Calculated properties

Within MACE-MPA-0 (machine-learned potential), ordered Sr0.5Ca0.5TiO3 [I-42m, #121] (-0.8% (001) biaxial strain) is found to have a total energy per atom referenced to zero strain of 1.403 meV atom⁻¹ and an average of the two in-plane principal stresses (tension taken as positive) of -2.393 GPa.

WS2 [P6_3/mmc, #194] (+2.4% (0001) biaxial strain) was studied in DFT-LDA, where its total energy per atom referenced to zero strain equals 18.26 meV atom⁻¹ and its average of the two in-plane principal stresses (tension taken as positive) equals 6.946 GPa.

Within MACE-MPA-0 (machine-learned potential), ordered Al0.5In0.5GaO3 [P-3m1, #164] (-0.75% (10-10) biaxial strain) is found to have a total energy per atom referenced to zero strain of 0.869 meV atom⁻¹ and an average of the two in-plane principal stresses (tension taken as positive) of -1.699 GPa.

Within rigid-ion Morse (force field), ordered ZnSn0.5Ge0.5O3 [R3, #146] (+1.6% equibiaxial strain in (0001), other strain components zero) is found to have a total energy per atom referenced to zero strain of 7.684 meV atom⁻¹ and an average of the two in-plane principal stresses (tension taken as positive) of 7.270 GPa.

Within SevenNet-0 (machine-learned potential), Ge3N2P2 [Pm, #6] (+1% (001) biaxial strain) is found to have a total energy per atom referenced to zero strain of 0.891 meV atom⁻¹ and an average of the two in-plane principal stresses (tension taken as positive) of 0.806 GPa.

Within PBE+D3(BJ), cubic perovskite CsHgF3 (+2% equibiaxial strain in (001), other strain components zero) is found to have a total energy per atom referenced to zero strain of 6.965 meV atom⁻¹ and an average of the two in-plane principal stresses (tension taken as positive) of 2.698 GPa.

ordered Hf0.5Zr0.5O2 [P-4m2, #115] (uniaxial strain ε = -0.8% along [110]) was studied in PET-OMat-S+D3(BJ) (machine-learned potential), where its total energy per atom referenced to zero strain equals 0.970 meV atom⁻¹ and its uniaxial stress (+ tensile, − compressive) equals -3.452 GPa.

Ni2Si [Pnma, #62] (-1.5% (001) biaxial strain) was studied in PET-MAD-S 1.6 (machine-learned potential), where its total energy per atom referenced to zero strain equals 4.669 meV atom⁻¹ and its average of the two in-plane principal stresses (tension taken as positive) equals -4.848 GPa.

Sn3Se2Te [P-3m1, #164] (+1.5% equibiaxial strain in (0001), other strain components zero) was studied in GGA-PBEsol, where its total energy per atom referenced to zero strain equals 3.993 meV atom⁻¹ and its average of the two in-plane principal stresses (tension taken as positive) equals 1.675 GPa.

Within GGA-PBEsol, NbNO [I41md] (+3% biaxial strain in the (001) plane) is found to have a total energy per atom referenced to zero strain of 24.71 meV atom⁻¹ and an average of the two in-plane principal stresses (tension taken as positive) of 10.34 GPa.

Within GGA-PBE, ScLuO3 [P3m1] (+1.6% biaxial strain in the (0001) plane) is found to have a total energy per atom referenced to zero strain of 5.323 meV atom⁻¹ and an average of the two in-plane principal stresses (tension taken as positive) of 4.251 GPa.

Fe3Co2Pd5 [C2/m, #12] (+0.8% (100) biaxial strain) was studied in EAM (force field), where its total energy per atom referenced to zero strain equals 1.575 meV atom⁻¹ and its average of the two in-plane principal stresses (tension taken as positive) equals 2.368 GPa.

zeta′-Au5Sn (-2.25% equibiaxial strain in (0001), other strain components zero) was studied in PET-OMAD-S (machine-learned potential), where its total energy per atom referenced to zero strain equals 16.93 meV atom⁻¹ and its average of the two in-plane principal stresses (tension taken as positive) equals -7.571 GPa.

Within GFN1-xTB (tight binding), ordered In0.5Ga0.25Al0.25N [P3m1, #156] (+0.5% (0001) biaxial strain) is found to have a total energy per atom referenced to zero strain of 0.185 meV atom⁻¹ and an average of the two in-plane principal stresses (tension taken as positive) of 0.778 GPa.

alpha-NiS (uniaxial strain ε = -1% along [1-100]) was studied in SevenNet-l3i5 (machine-learned potential), where its total energy per atom referenced to zero strain equals 0.199 meV atom⁻¹ and its uniaxial stress (+ tensile, − compressive) equals -0.493 GPa.

Within PET-OMat-S (machine-learned potential), TiTa2IrCo8 [Cm] (+2% biaxial strain in the (001) plane, other dimensions held) is found to have a total energy per atom referenced to zero strain of 14.69 meV atom⁻¹ and an average of the two in-plane principal stresses (tension taken as positive) of 9.412 GPa.